Calculated properties

formula & symmetry & case & method & remark & result \\
\hline
α-cristobalite SiO2(101) with 4.9 Q³ silanols/nm² & - & Hf atom (in C12H16HfN; bonded to N and 10 C, and to O of the surface) of the adsorbed product of the step O-Hf(MeCp)2(OMe)* + NH3 → O-Hf(MeCp)2(NH2)* + MeOH (earlier: Hf(MeCp)2Me(OMe) binds at O-H and loses Me as CH4), adsorbed at a surface density of 0.61 × 10¹⁴ per cm² & PBEsol ΔSCF on r2SCAN+rVV10 geometries & its lab check passed, but had no case like this; its calibration, in a metal, may not carry over; the product may have lower forms; less sure for a transition metal in a compound & Hf 4f7/2 BE (vs. E_vac of the adsorbate-free surface, one-point calibration to experiment) 21.33 eV \\
CsCl-type RuAl Σ3 (112)[1-10] symmetric tilt boundary with Mo replacing Ru & - & GB solute coverage = 1.15 atoms nm⁻² & RPBE & not checked against measurements & segregation energy from the same sort of site in bulk RuAl (negative if bound) at the most stable site -0.63 eV \\
amorphous 3:1:2 indium-gallium-zinc oxide & - & O atom (bonded to 2 In and 2 Ga; 2.94 Å from the defect) at interstitial H (charge -1; as H on metal; nearest metals Zn at 1.8 Å, In at 1.9 Å, Zn at 2.5 Å, In at 2.7 Å and Ga at 3.3 Å) & DFT-r2SCAN & such values missed their lab check; a learned potential made the glass; usually not the lowest form at this charge; includes a lasting rearrangement of the glass & ¹⁷O QCC (C_Q) -2.27 MHz; quadrupolar asymmetry 0.64 \\
the gas-phase dissociative ionization e⁻ + TaF4(OSiMe3) → TaF3(OSiMe3)⁺ + F + 2 e⁻ & - & - & r2SCAN-D4//ωB97X-D3(BJ) & not checked against measurements & thermodynamic threshold energy at 0 K 12.41 eV \\
nitrogen incorporated in place of oxygen in an amorphous oxide of In, Ga and Zn in the atomic ratio 3:1:1 & - & site: O, original bonds: O–In 2.03 Å, O–In 2.06 Å, O–In 2.09 Å & HSE06 (relaxed in HSE06) & a learned potential made the glass; not checked against measurements, and a related check on crystals missed; the RPA puts such levels lower in energy; one site in one model & E_CBM - E(+/-) 0.22 eV \\
a-Al2O3 slab with 7.2 surface OH per nm² & - & reaction OH* + MeSH → SMe* + H2O (MeSH = methanethiol), cell footprint 1.11 nm² & optB88-vdW//r2SCAN+rVV10 & not checked against measurements; one patch of a glass that a learned potential made; the product isn't quite the equation's; the slab has a lower form & reaction energy to the fully separated products, referenced to the separated reactants 0.18 eV \\
La(SH)3 → La(SH)2 + SH (gas phase) & - & - & r2SCAN-D4//ωB97X-D3(BJ) & not checked against measurements & ΔE_diss(0 K) 3.97 eV \\
a 2-atom Rh cluster on monolayer 1T-SnS2 & - & lowest heaped or upright form & r2SCAN+rVV10 & - & shortest Rh-Rh distance in the cluster 2.54 Å; distance to the nearest surface S atom 2.15 Å; Σq_Bader over the cluster atoms 0.30 e; cluster-projected net spin moment, Hirshfeld scheme 1.7 μ_B; cluster–substrate binding energy excluding the relaxation of the detached cluster (positive = bound) 5.12 eV \\
Cd–Te pair (neutral atoms, isolated) & - & lowest electronic state found, head-on collision, vs. center-of-mass energy & scalar-relativistic Hartree-Fock & not checked against measurements & minimum approach distance at an energy of 1000 eV 0.730 Å; minimum approach distance at an energy of 3000 eV 0.527 Å \\
m-Hf0.5Zr0.5O2 (P21/c) & - & stress-free, Hf16Zr16O64 SQS supercell, one configuration & DFT-HSE06 & - & average low-frequency dielectric constant at constant strain 18.1; smallest eigenvalue of the static ε_r tensor at zero strain change 15.2; intermediate principal low-frequency dielectric constant at constant strain, ionic plus electronic 18.6; highest principal static k value at fixed strain 20.4 \\
amorphous gallium zinc oxide with an atomic Ga:Zn ratio of 1:1 & - & Zn atom (neighbours O at 2.03, 2.03, 2.03 and 2.18 Å; H at 1.81 Å; nearest metal Ga at 3.03 Å; 1.81 Å from the defect) at interstitial H (charge 0; as H on metal; nearest metals Zn at 1.7 Å, Zn at 1.8 Å, Ga at 3.2 Å, Ga at 3.3 Å and Ga at 3.3 Å) & HSE06 on r2SCAN geometries & a learned potential made the glass; the structure isn't a minimum in HSE06; this form is never the stable one in HSE06 & local s spin magnetization inside the PAW sphere 0.002 electrons; p-electron spin moment of the atom within its PAW sphere 0.016 electrons; l = 2 spin population in the atom's PAW augmentation sphere 0.037 electrons \\
pristine Cu(111) & - & HfI4 adsorbed on a full inhibitor layer of 3-hexyne (bound by hexyne → C6H9* + ½ H2; 2.7 per nm²), at a gas pressure of 10 Pa, in a 1.48 nm² simulation cell & transition-state theory on optB88-vdW//r2SCAN+rVV10 & not checked against measurements; the inhibitors move aside, over an unknown barrier; with estimated vibrations & log10 of the fractional coverage of physisorbed or chemisorbed intact molecules in equilibrium with the gas at 250 °C, not counting reactions -2.4 \\
Pb & Fm-3m & slip by 1/2[1-10] on (111) & RPBE on r2SCAN geometries & not checked against measurements & γ_usf with in-plane atomic positions held fixed and relaxation along the plane normal 122 mJ/m² \\
gas-phase protolysis IrCp(CO)2 + HCl → IrCl(CO)2 + CpH & - & - & ωB97M-V//ωB97X-D3(BJ) & - & Eckart tunneling correction factor for the highest transition state at 100 °C 3.1; Eckart tunneling correction factor for the highest transition state at 200 °C 2; Eckart tunneling correction factor for the highest transition state at 300 °C 1.6; Eckart tunneling correction factor for the highest transition state at 400 °C 1.4 \\
gas-phase reaction TeI2 + NH3 → TeI(NH2) + HI & - & - & CCSD(T)//ωB97M-V & not checked against measurements; the saddle lies below the separated products; the barrier from the reactants' complex may be much higher & apparent enthalpy barrier of the single step at 298 K, relative to infinitely separated reactants 70.8 kJ/mol \\
*AlCl2I → *AlCl2 + *I on Al3Ti(110) (Al-terminated) & - & - & r2SCAN+rVV10//rev-vdW-DF2 & the same calculation in rev-vdW-DF2 missed its lab check & energy barrier for the surface reaction from the adsorbed initial state 0.08 eV; E_a,app (from the gas-phase reactant) -2.18 eV \\
hydroxylated m-ZrO2(-111) slab carrying 4.5 bridging OH per nm² & - & MoO2Cl2 adsorbed on a full inhibitor layer of ethanol (bound by EtOH + OH* → C2H5O* + H2O; 4.5 per nm²), cell footprint 1.33 nm² & transition-state theory on optB88-vdW//r2SCAN+rVV10 & not checked against measurements; with estimated vibrations & Arrhenius activation energy of molecular desorption at 400 °C 1.61 eV; log10 k_des (k_des in s⁻¹) for desorption of the intact molecule at 250 °C 3.1; log10 k_des (k_des in s⁻¹) for desorption of the intact molecule at 400 °C 6.6; log10 k_des (k_des in s⁻¹) for desorption of the intact molecule at 550 °C 8.8 \\
Pt(111), with a quarter layer of O in fcc hollows (2×2) & - & surface Pt atom (bonded to 12 Pt; 3.5 Å below the surface's top heavy atom; one of 16 alike) & PBEsol ΔSCF on r2SCAN+rVV10 geometries & - & Pt 4f7/2 core-level binding energy relative to E_F (calibrated against one experimental peak) 71.00 eV; Pt 4f7/2 binding energy shift relative to the substrate peak -0.06 eV \\
a-InGaZnO4 obtained at a quenching rate of 270 K ps⁻¹ & - & Ga atom (neighbours O at 1.80, 1.83 and 1.90 Å; H at 1.58 Å; nearest metal In at 2.95 Å; 1.58 Å from the defect) at an O vacancy holding one H (charge +1; as H on metal; the missing O was bonded to 2 In and 1 Ga; nearest metals Ga at 1.9 Å, In at 2.1 Å, In at 2.5 Å, Ga at 3.5 Å and In at 3.5 Å) & HSE06 on r2SCAN geometries & such values missed their lab check; a learned potential made the glass & ⁷¹Ga quadrupole coupling C_Q (eQV_zz/h) 26.4 MHz; quadrupolar asymmetry 0.39 \\
CoSi2 & Fm-3m & Pd at the Si position (Pd_Si) & RPBE + defect scattering theory & not checked against measurements & residual resistivity per atomic percent in the dilute limit 25.9 μΩ cm per at.% \\
hydroxylated monoclinic HfO2(-111), with 2.3 terminal OH and 2.3 bridging OH per nm² & - & reaction O-H* + Si(OEt)4 → O-Si(OEt)3* + EtOH (first ligand exchange), 1.31 nm² cell & RPBE//r2SCAN+rVV10 & r2SCAN+rVV10 missed its lab check on barriers & activation energy with respect to the adsorbed reactant 0.56 eV; relative energy of the transition state (zero = separated reactants) 1.23 eV; backward barrier from the adsorbed products 0.99 eV; overall kinetic barrier for reaction and desorption (largest cumulative climb between any state and a later one) 1.23 eV \\
hydrogenated amorphous silicon carbonitride (SiCN:H) with 21% H (modelled as Si46N32C26H28) & - & one HF molecule, at one cell's bottleneck, centred 1.75 Å from the nearest atom of the undisturbed glass, closest contact F to H 1.82 Å & r2SCAN on r2SCAN+rVV10 geometries & not checked against measurements; the glass is a bond-switching model; for the intact gas, which may also react with the glass; the gas reacts beyond the saddle; one of the path's saddles is unconfirmed, so the barrier may be too low & percolation barrier for permeation through the glass, measured from the free gas 0.50 eV; diffusion barrier (highest point on the lowest-barrier path through the glass, relative to the lowest-energy site) 1.12 eV \\
single Ga impurity atom in fluorosilicate glass (FSG) (SiOF) with 7% F & - & charge q = +1, average of all cells & HSE06 on r2SCAN geometries & not checked against measurements; the glass is a bond-switching model; a lower path may be missing & energy barrier to migrate 10 Å from the most stable site 0.88 eV \\
wurtzite Al0.75Sc0.25N in which Ca replaces 12.5% of the cations and 4.17% of the N sites are left vacant for charge compensation & - & stress-free, Al30Sc12Ca6N46 SQS supercell, one configuration & r2SCAN+rVV10 & - & mean atomic charge of Al from Bader analysis 2.48 e; mean atomic charge of Ca from Bader analysis 1.42 e; mean atomic charge of Sc from Bader analysis 1.88 e; mean atomic charge of N from Bader analysis -2.29 e \\
Sr-site-substituted SrTiO3 in the perovskite structure (3 Ba per 4 f.u.) & - & lowest arrangement found, (001) film clamped to the lattice of LaNiO3, space group P4mm, pseudocubic axes a ≤ b & DFT (LDA) & not checked against measurements; for one orientation of the dopants & lattice parameter a 3.759 Å; cell parameter along the b axis 3.759 Å; unit-cell dimension c 4.228 Å; V/Z 59.73 Å^3; mean metal–anion–metal bridging angle between octahedra 169.3 degrees \\
CoGe2Y & Cmcm & r2SCAN-relaxed structure, c < a < b & DFT-HSE06 & - & a-axis ρ₀λ figure of merit in the constant-mean-free-path approximation 11.7 ×10⁻¹⁶ Ω m²; resistivity–mean free path product for transport along b, constant-λ approximation 37.7 ×10⁻¹⁶ Ω m²; c-axis ρ₀λ figure of merit in the constant-mean-free-path approximation 9.34 ×10⁻¹⁶ Ω m²; ρλ product (constant mean free path, from the direction-averaged conductivity) 13.7 ×10⁻¹⁶ Ω m² \\
free-standing wurtzite (P6_3mc) AlN(11-20) slab with 10 cation layers & - & bare slab, in-plane cell relaxed, areas from the unrelaxed cell & LDA on r2SCAN+rVV10 geometries & not checked against measurements & surface formation energy (mean of both faces) 2.58 J m⁻²; energy relative to bulk wurtzite (P63mc) 430.4 meV per cation; absolute vacuum-level difference between the two surfaces 0.00 eV \\
loss of one H atom from adsorbed BH2 to the Ir(211) surface, leaving BH* and H* & - & - & rev-vdW-DF2 & this method missed its lab check & energy barrier for the surface reaction from the adsorbed initial state 0.04 eV \\
Al–La pair (neutral atoms, isolated) & - & lowest-energy electronic solution found, vs. two non-interacting atoms & scalar-relativistic CCSD(T) & not checked against measurements & interatomic potential at 0.7 Å 473.2 eV; interatomic potential at 0.8 Å 296.2 eV; interatomic potential at 0.9 Å 196.4 eV; interatomic potential at 1 Å 137.1 eV; interatomic potential at 1.1 Å 98.21 eV; interatomic potential at 1.2 Å 70.21 eV \\
single Ti atom on free-standing graphene with a divacancy whose rim is decorated with one H on each of its 4 atoms & - & in its adsorbed configuration & r2SCAN+rVV10 & - & Bader partial charge of titanium 1.53 e; m_Hirshfeld(Ti) 0.07 μ_B; total spin magnetic moment 0 μ_B; closest Ti–H distance 1.99 Å; closest Ti–C distance 2.03 Å \\
single Cu atom on free-standing monolayer 1H-WS2 with one S of the top layer substituted by O & - & - & RPBE on r2SCAN+rVV10 geometries & not checked against measurements & activation energy for passing through the sheet from above, starting from the landing site 5.12 eV; bottom-to-top penetration barrier (E_b) from the as-landed adsorbed state 5.25 eV \\
atomic F adsorbed on hydroxylated anatase TiO2(001), with 4.7 terminal OH per nm² & - & adsorbate surface density 0.78 × 10¹⁸ m⁻² & r2SCAN+rVV10 & the real surface's reconstruction is left out & deformation energy of the surface 2.63 eV; interaction energy of the strained adsorbate and surface in the distortion/interaction analysis -4.66 eV; nonlocal correlation contribution to the adsorption energy (dispersion) -0.13 eV; adsorption ΔZPE 0.06 eV; highest normal-mode wavenumber of the adsorbate in the harmonic approximation 511 cm⁻¹ \\